Calculations on the elementary step RuCl2(CO)3* + O* → RuCl2(CO)2* + CO2* on Ru(0001) with r2SCAN+rVV10//rev-vdW-DF2 (remark: the same calculation in rev-vdW-DF2 missed its lab check; the saddle is only one stage's, and another may be higher; DFT didn't follow the whole path; further bonds break past the saddle) yield an activation barrier from the separately adsorbed reactants of 1.70 eV.
Calculations on HI* + Cl* → HCl* + I* on W(110) with r2SCAN+rVV10//rev-vdW-DF2 (remark: the same calculation in rev-vdW-DF2 missed its lab check) yield an activation barrier from the separately adsorbed reactants of 0.24 eV.